Within r²SCAN, the I3 (T2) stacking fault on (0001) in Hf (P63/mmc) (remark: not checked against measurements) is found to have a planar fault energy of 402 mJ/m² and an unrelaxed fault energy of 415 mJ/m².
Within ωB97M-V//r2SCAN+rVV10, GeH4 adsorbed on Ge(100)-(2×1), with one Cl on each dimer atom (coverage 0.78 per nm², intact) (remark: not checked against measurements) is found to have an E_ad (negative values indicate attraction to the surface) of -0.16 eV.
the Lu adatom on Lu/Si-terminated CrB-type LuSi(001) (ideal cut) was studied in RPBE (remark: the same calculation in r2SCAN missed its lab check on pure metals' adatoms; this ideal face wouldn't be stable in equilibrium), where its migration barrier parallel to [100] equals 1.42 eV, its activation energy for diffusion along [100] (formation + migration), stoichiometric crystal at 300 °C equals 2.87 eV, its E_m (⊥ [100]) equals 1.42 eV and its Q_⊥ (E_f + E_m) for diffusion perpendicular to [100], stoichiometric crystal at 300 °C equals 2.87 eV.
Within ωB97X-D3(BJ), gaseous XeF2 (name: xenon difluoride) is found to have a center–ligand internuclear distance R(Xe–F) of 1.976 Å and a ∠F–Xe–F of 180 °.
Within HISS, a regular Hf-O bond near the interface of orthorhombic Hf0.5Zr0.5O2(100) on amorphous SiO2 (0.2 Å into the orthorhombic Hf0.5Zr0.5O2 from interface 1, total charge 0, reaction: Hf-O + H2 → Hf-H + H-O) (remark: one path at one site in one model; not checked against measurements) is found to have a ΔE_IS vs. neutral site + H₂(g) of -0.04 eV, an energy of the transition state with respect to the neutral site plus free H₂ of 2.32 eV and a final-state energy on the reaction path, measured from the unreacted neutral site and isolated H₂ of 0.40 eV.
the reaction Ta(NH)Cl4* → TaNCl4* + H* on N-terminated ε-TaN(10-11) was studied in RPBE//rev-vdW-DF2 (remark: this method puts whole depositions too far uphill; a bond is so stretched that an adsorbate may be little more than its pieces), where its reaction energy with each species adsorbed separately equals 0.01 eV.
A surface N atom (bonded to 2 H and Si, and to Hf of the adsorbate; donating an H bond to N; 0.1 Å above the adsorbate-free surface's top heavy atom; one of 2 alike) beside the adsorbed product of the step Hf-N-H* + SiH2I2 → Hf-N-SiH2I* + HI (earlier: HfCl4 binds at N-H and loses Cl as HCl, then NH3 replaces the grafted group's Cl with NH2, releasing HCl (three times)) on (0001) face of beta-Si₃N₄ bearing 6.0 NH₂ and 6.0 NH species per square nanometre (adsorbed at an areal density of 0.67/nm²) was studied in PBEsol ΔSCF on r2SCAN+rVV10 geometries (remark: its lab check passed, but had no case like this; the product may have lower forms), where its binding energy E_b of the nitrogen 1s level with respect to the vacuum level of the surface without adsorbates (calibrated to one measured line) equals 402.13 eV and its N 1s binding energy shift relative to the substrate peak equals 1.58 eV.
Within HISS, a near-interface Si dangling-bond defect (two Ge neighbors, one O neighbor) in HfO₂/SiO₂/strained Si₀.₇₅Ge₀.₂₅(001) (lattice-matched in plane to Si) (0.4 Å into the Si0.75Ge0.25 from interface 4, the lower (001) face of Si0.75Ge0.25 against SiO2, total charge 0, reaction: Si-H + HF → Si-F + H2) (remark: one path at one site in one model; an end point may not be fully relaxed; not checked against measurements) is found to have a transition-state energy relative to the isolated neutral passivated site and gas-phase HF of 1.38 eV and a ΔE_rxn (separated reactants → separated products) of -1.22 eV.
the reaction cyclo[C(CHC)CHCHCHCH]* → CHCHCHC(CH)CHC* on Ru(0001) was studied in rev-vdW-DF2 (remark: not checked against measurements), where its reaction energy with each species adsorbed separately equals 0.29 eV.
A Sr-for-Ba substitution in rhombohedral barium titanate (under the most favourable growth conditions for the dopant, Δμ_Sr = -5.08 eV and Δμ_Ba = -4.86 eV relative to the elemental phases) was studied in r2SCAN with HSE06 band edges (remark: not checked against measurements), where its formation energy (charge 0, Fermi level at VBM) equals 0.11 eV and its defect formation energy E^f for a mid-gap Fermi level equals 0.11 eV.
an isolated Co⁰–Zn⁰ atom pair (for the lowest-energy unrestricted determinant found) was studied in scalar-relativistic r2SCAN, where its net unpaired electron count at an internuclear distance of 0.6 Å equals 1, its net unpaired electron count at an internuclear distance of 0.7 Å equals 1, its net unpaired electron count at an internuclear distance of 1 Å equals 1, its net unpaired electron count at an internuclear distance of 1.1 Å equals 1, its net unpaired electron count at an internuclear distance of 1.2 Å equals 1 and its net unpaired electron count at an internuclear distance of 1.3 Å equals 1.
Within transition-state theory on rev-vdW-DF2//r2SCAN+rVV10 (no better than guessing on published processes), the initial uptake of tricarbonyl(2,3-dimethylbutadiene)ruthenium after the inhibitor trimethoxy(propyl)silane (100 Pa; a layer with a one-molecule gap in each cell wherever it stays) on pristine Ru(0001) against a methylated amorphous SiO₂ model of SiOCH bearing 2.8 Si-CH₃ and 1.4 OH groups per nm² (under 10 Pa of precursor) (remark: this method missed its lab check on sticking probabilities; first steps on ideal surfaces, not a film's selectivity; one patch of a glass that a learned potential made; the slab may have a lower form; this approach missed its lab check on selectivity; uptake on Ru(0001) is rough; uptake on SiOCH may be too low) is found to have a log10 of the Ru(0001)/SiOCH uptake rate ratio at 150 °C of 14.3.
Substitutional Sr in diamond (carbon) (charge state -1, 1 unpaired electron, free-carrier scattering neglected, defect concentration 1 × 10²⁰ cm⁻³) was studied in r2SCAN + T-matrix and Boltzmann transport (remark: this method missed its lab check on dopants that give free carriers; leaves out scattering by the defect's spin or reorientation; its structure depends on the supercell's size), where its lattice thermal conductivity κ_L at 300 K in the mass-only approximation for defect scattering equals 568 W m⁻¹ K⁻¹ and its lattice thermal conductivity κ_L at 300 K including only the force-constant perturbation of the defect equals 438 W m⁻¹ K⁻¹.
Within transition-state theory on ωB97M-V//r2SCAN+rVV10, the reaction O-H* + HfCp(OMe)3 → O-Hf(C5H5)(OMe)2* + MeOH (HfCp(OMe)3 = (cyclopentadienyl)trimethoxohafnium) on hydroxylated ZrO₂(-111) in the monoclinic phase, with 4.5 bridging OH/nm² (1.33 nm² slab cell, gas phase at 10 Pa) (remark: r2SCAN+rVV10 missed its lab check on sticking probabilities; a lower path may exist; includes a rearrangement of the surface; with estimated vibrations) is found to have a decadic logarithm of the rate coefficient in s⁻¹ for reaction out of the adsorbed state at 250 °C of 0.6.
SiHCH₂CHCH₂(ads) → SiCH₂CHCH₂(ads) + H(ads) on Ni-terminated δ-Ni₂Si(100) (axes b < a < c) was studied in rev-vdW-DF2, where its TS Si···H distance (bond cleavage) equals 2.71 Å, its transition-state imaginary-mode wavenumber with immobile slab atoms, sign dropped equals 241 cm^-1, its total net Bader charge of the adsorbed species in the TS geometry equals 0.04 e and its ZPE correction to E_a,fwd equals -0.05 eV.
gaseous tBuNHNH2 (name: tert-butylhydrazine) was studied in B2GP-PLYP-D3(BJ)//ωB97X-D3(BJ), where its vertical ionization energy equals 8.92 eV and its ionization energy (adiabatic) equals 7.15 eV.
the gas-phase dissociative ionization e⁻ + HfCl3(dmp) → HfCl3⁺ + dmp + 2 e⁻ (dmp: 3-dimethylaminopropyl) was studied in ωB97M-V//ωB97X-D3(BJ) (remark: not checked against measurements), where its 0 K thermochemical threshold energy equals 11.99 eV.
Within DD-PBE0, interstitial O in a non-crystalline In-Ga-Zn mixed oxide (In:Ga:Zn = 5:1:6 by moles of metal) (at a site where it rests at charge 0 as a peroxide ion, with O bonded to In at 2.20 Å, In at 2.28 Å, In at 2.55 Å, and O bonded to In at 2.23 Å, In at 2.28 Å, Zn at 2.40 Å) (remark: a learned potential made the glass; not checked against measurements, and a related check on crystals missed; a single hole may be bound too weakly; one site in one model; includes a lasting rearrangement of the glass) is found to have an effective correlation energy U_eff of -1.50 eV.
Within r2SCAN molecular dynamics, the recoil ejection of Mo from the surface of initially bare Mo(110), then modified (added H: 4.8 per nm²) (kick along the outward normal to the Mo atom, which has 10 Mo-Mo and 2 Mo-H bonds to the surface and lies 1.10 Å below the highest atom, 0.84 nm² cell at 0 K) (remark: this method missed its lab check on differences between elements' cohesive energies; it passes close to another atom) is found to have a recoil energy at the ejection threshold of 7.82 eV and a threshold recoil energy divided by the unrelaxed removal energy of 1.04.
Within a mean-field microkinetic model on RPBE//rev-vdW-DF2 (worse than guessing on published processes), thermal ALD of Al3Sc on Al/Sc-terminated Al3Sc(111) from Sc(N(CH3)2)3, then AlH(CH3)2 (doses: 10 Pa for 2 s then 100 Pa for 10 s, with 5 s purges) (remark: this model missed its lab check; growth from the precursor alone may be false; the model has no sink for the precursor's carbon, so any that stays limits growth; saturation is unsure, as dense layers rebuild the surface; the cycles deposit an excess of the co-reactant's metal, with solid C favoured; the co-reactant alone keeps depositing its own metal; the precursor alone deposits more if its residues can form a compound) is found to have a net growth per cycle (GPC) of Al at 300 °C of 1000 atoms/nm², a net growth per cycle (GPC) of Sc at 300 °C of 0.00 atoms/nm², a net growth per cycle (GPC) of Al at 400 °C of 3400 atoms/nm² and a net growth per cycle (GPC) of Sc at 400 °C of 0.00 atoms/nm².
The reaction Si2H6(g) → SiH3* + SiH3* (dissociative adsorption; the two halves go to the two atoms of one dimer) at whichever two nearby dimer atoms give the lowest path (bare Si and bare Si) on clean Ge(001)-2×1, with its top layer of Si (2.56 nm² cell) was studied in r2SCAN+rVV10, where its newly formed Si–Si bond length in the product (shorter of two) equals 2.34 Å and its maximum length of the two newly formed Si-Si bonds in the product state equals 2.34 Å.
Within HSE06 on r2SCAN geometries, an O atom (neighbours Ga at 1.89 Å (which has 4 O), Ga at 1.91 Å (3 O), Ga at 2.02 Å (5 O); 3.48 Å from the defect) at an O vacancy (charge +1; the missing O was bonded to 3 Ga; nearest metals Ga at 2.0 Å, Ga at 2.0 Å, Ga at 2.4 Å, In at 3.4 Å and Ga at 3.7 Å) in amorphous indium gallium oxide with an atomic In:Ga ratio of 1:1 (remark: not checked against measurements; a learned potential made the glass; it may ionize in a larger cell; this form is never the stable one in HSE06) is found to have an oxygen-17 isotropic hyperfine coupling (HFC) of -53.2 MHz, a principal value of A(¹⁷O) with the smallest magnitude of -44.9 MHz, a principal ¹⁷O hyperfine coupling constant of intermediate magnitude of -45.0 MHz and a largest-magnitude ¹⁷O A-tensor principal component of -69.7 MHz.
An O atom (neighbours Zn at 1.91 Å (which has 4 O), Zn at 1.96 Å (4 O), Zn at 1.97 Å (4 O), Zn at 2.09 Å (5 O)) in amorphous 1:3:6 indium-gallium-zinc oxide (quenched, defect-free, sample ID 4) was studied in LAK ΔSCF on r2SCAN geometries (remark: not checked against measurements; a learned potential made the glass), where its O 1s XPS binding energy shift vs. the mean over O atoms in the defect-free film equals -0.15 eV.
Within ωB97M-V//ωB97X-D3(BJ), the gas-phase dissociative electron attachment e⁻ + Sn(dmamp)2 → Sn(dmamp)⁻ (rearranged) + dmamp (dmamp: 1-dimethylamino-2-methyl-2-propoxo) (remark: not checked against measurements) is found to have a 0 K thermochemical threshold energy of 3.67 eV.
Y,F-codoped polar orthorhombic ZrO₂ (Pca2₁) with Y on 3.12% of cation sites and F on 1.56% of anion sites (mechanically free, single Zr₃₁YO₆₃F SQS, monodomain, long axis as 1, polarization as 3, sign of P taken from the fluorite reference) was studied in HSE (remark: not checked against measurements), where its elastic stiffness constant C11 equals 347 GPa, its elastic stiffness constant C22 equals 398 GPa, its elastic stiffness constant C33 equals 392 GPa, its elastic stiffness constant C23 equals 130 GPa, its elastic stiffness constant C13 equals 100 GPa and its elastic stiffness constant C12 equals 133 GPa.
gaseous CF4 (name: carbon tetrafluoride) was studied in ωB97X-D3(BJ), where its center–ligand internuclear distance R(C–F) equals 1.324 Å and its ∠F–C–F equals 109 °.
Within HSE, polar orthorhombic HfO₂ with both Si substitution (3.12% of cation sites) and uncompensated O-site vacancies (3.12% of O sites) (fully relaxed, single Hf₃₁SiO₆₂ SQS) (remark: not checked against measurements) is found to have an average clamped static dielectric constant of 21.5, a mean high-frequency relative permittivity of 4.69, a static dielectric tensor component ε_11 at fixed strain, with 1 along the long axis a of 19.0, a clamped static relative permittivity along b of 23.8 and a static relative permittivity ε_r along the polar c-axis at constant strain of 21.8.
Within harmonic transition-state theory on optB88-vdW//rev-vdW-DF2, the surface reaction C₂H₅_ads → CH₃_ads + CH₂_ads over Ni(111) (remark: the same calculation in rev-vdW-DF2 missed its lab check on barriers) is found to have a log₁₀ of the forward rate constant k_f (s⁻¹) at 200 °C of 3.9, a log₁₀ of the forward rate constant k_f (s⁻¹) at 300 °C of 5.6, a log₁₀ of the forward rate constant k_f (s⁻¹) at 400 °C of 6.8 and a log₁₀(k_−1/s⁻¹), reverse step, per site with θ = 1 for each reacting adsorbate, T = 300 °C of 5.7.
Within ωB97M-V//ωB97X-D3(BJ), gaseous IrH(CO)4 (name: tetracarbonylhydridoiridium) (remark: not checked against measurements) is found to have a vertical ionization energy of 8.99 eV, an ionization energy (adiabatic) of 8.08 eV, an adiabatic electron affinity E_ea of 0.46 eV and a VDE of the anion of 1.67 eV.
an isolated Ga⁰–Rh⁰ atom pair (lowest-lying state found, taken as positive with the positive pole at Rh) was studied in scalar-relativistic r2SCAN, where its electric dipole moment at an internuclear distance of 0.3 Å equals -1.79 D, its electric dipole moment at an internuclear distance of 0.35 Å equals -0.39 D, its electric dipole moment at an internuclear distance of 0.4 Å equals 0.03 D, its electric dipole moment at an internuclear distance of 0.45 Å equals 1.29 D, its electric dipole moment at an internuclear distance of 0.5 Å equals -2.04 D and its electric dipole moment at an internuclear distance of 0.6 Å equals -1.11 D.
the cleavage of the Zr–O bond by aqueous HF₂⁻ in the Zr(OH)₂F-OZr(OH)₃ cluster model of ZrO₂ (3 additional explicit waters, etchant concentration 1 mol/L, via initial coordination of the entering group to the metal) was studied in ωB97M-V/C-PCM//B3LYP-D4 (remark: this method missed its lab check; the metal has fewer neighbors than in many solids, so may react far more easily than its film; the metal may hold too few waters; ωB97M-V's barriers on metals are below measured ones; forms with a further bridge, which can be much lower, were left out), where its largest free energy barrier at 25 °C measured from the reactants or any preceding minimum equals 70.4 kJ mol⁻¹ and its log10(k_Eyring/s⁻¹) per bond at 25 °C with 1 mol/L etchant equals 0.5.
Within HSE06 on r2SCAN+rVV10 geometries, layered hexagonal (held flat) Al0.67Sc0.33N with La on 16.7% of the cation sites (clamped to the wurtzite phase's (0001) plane at -1% biaxial strain, one quasi-random Al24Sc16La8N48 cell) (remark: not checked against measurements) is found to have a highest occupied level with respect to that of the wurtzite film, using the anions for alignment of 0.42 eV and a CBM relative to the wurtzite film's CBM (anion-aligned) of -0.54 eV.